DFT results

SrScAs [P4/nmm]
functional: MS-B86bl
density of states within about 0.2 eV of the Fermi level: 0.745 states/eV per atom

Mg4PdAu2 [R-3m], (0001) surface, 14.6 Å film
functional: PET-OMAD-S (machine-learned potential)
surface energy: 0.80 J/m²